[r2SCAN+rVV10 with HSE06 band edges] Pbam PbZrO3(001) on F-43m ScNiSb(100): valence-band offset (PbZrO3 minus ScNiSb) = -3.25 eV, conduction-band offset (PbZrO3 minus ScNiSb) = -0.08 eV
[r2SCAN+rVV10] P-3m1 Ta2C(01-11) on P6/mmm YB2(11-20): ideal work of separation = 3.52 J/m², minimum interfacial distance = 2.23 angstrom, contact potential difference Φ(Ta2C) − Φ(YB2) = 1.51 eV